We ran PBE0-D3(BJ)//ωB97X-D3(BJ) on the gas-phase DEA channel SiF(NCO) + e⁻ → SiF⁻ + NCO (remark: not checked against measurements) and found that its 0 K thermochemical limit for the reaction is 3.92 eV. We ran rev-vdW-DF2 on an individual Pt atom on an uncovered AlN(10$\bar{1}$0) substrate (remark: the same calculation in r2SCAN+rVV10 missed its lab check on barriers) and found that its ΔE$_{hop}$, easy direction is 0.723 eV and its E$_d$ (hopping, second easiest direction) is 1.449 eV. When the GaCl$_2$(H$_2$O)-PH$_2$ + H$_2$O$_2$ reaction in water (Ga–P bond oxidation, cluster model of GaP) (3 further explicit waters, etchant at 1 mol/L, multistep oxidation) is calculated with LC-ωPBE-D3(BJ)/SMD//B3LYP-D4 (remark: this method missed its lab check; the change with temperature is unreliable; B3LYP-D4 and ωB97M-V disagree, so the saddle may be misplaced; the metal has fewer neighbors than in many solids, so may react far more easily than its film; the metal may hold too few waters; ωB97M-V's barriers on metals are below measured ones), the per-bond log10 TST rate (rate in s⁻¹) for 1 M etchant at T = 80 °C is -7.1. We ran rev-vdW-DF2 on an adlayer of SiH on Si-terminated HfSi(210) (axes b < c < a) (1.07 nm² cell) and found that its eΦ at an adsorbate coverage of 9.4 per nm² is 4.63 eV, its layer-averaged Bader charge of the adsorbates at a surface density of 9.4 nm⁻² is -0.24 e, its eΦ at an adsorbate coverage of 11.2 per nm² is 4.68 eV, its layer-averaged Bader charge of the adsorbates at a surface density of 11.2 nm⁻² is -0.24 e, its eΦ at an adsorbate coverage of 13.1 per nm² is 4.42 eV and its layer-averaged Bader charge of the adsorbates at a surface density of 13.1 nm⁻² is -0.22 e. We ran ωB97X-D3(BJ) on gaseous SiCl2(NMe3) (name: dichloro(trimethylamine)silicon) and found that its ZPE is 3.489 eV. We ran RPBE on the Σ51 (117)[1-10] symmetric tilt grain boundary in fluorite NiSi2 (remark: not checked against measurements; a lower structure may exist; may depend on the cell's size) and found that its work of separation of the interface is 1.85 J m-2. We ran rev-vdW-DF2 on the cleavage reaction Si$_2$H$_6$(a) → 2 SiH$_3$(a) on the (CH$_3$)$_3$CN-covered Mo(110) facet (2.9 (CH$_3$)$_3$CN per square nanometre) (1.75 nm² cell) (remark: this method missed its lab check on clean surfaces' barriers; the path may rise further; any barrier to entering the layer is left out; only an estimate, as no saddle converged) and found that its transition-state energy relative to the gas-phase reactant is -0.04 eV. We ran RPBE//rev-vdW-DF2 on the reaction CH3CH2CH2C* → CH3CH2CHC* + H* on Al-terminated RuAl(100) and found that its activation energy from the adsorbed reactant is 0.67 eV.